Simulation summary

amorphous HfO2 with 6.7 OH per nm², reaction [C6H6N]* + HfCp(OMe)3 → OMe* + [C6H6N]Hf(C5H5)(OMe)2 (HfCp(OMe)3 = (cyclopentadienyl)trimethoxohafnium) at a full inhibitor layer of aniline (bound by aniline + OH* → C6H6N* + H2O; 4.2 per nm²), 1.19 nm² cell | r²SCAN+rVV10 (remark: one patch of a glass that a learned potential made) | shorter of the two reacting Hf-N distances at the TS 2.16 angstrom | longer of the two reacting Hf-N distances at the TS 3.06 angstrom | shorter of the two reacting O-Hf distances at the TS 2.11 angstrom | longer of the two reacting O-Hf distances at the TS 2.53 angstrom